First-principles data

| crystal | space group | theory | lowest q = 0 optical phonon frequency ν_opt (minus sign if imaginary) [cm-1] |
|---|---|---|---|
| CdCo2SnO6 | R3 | PET-OMat-S (machine-learned potential) | 102.6 |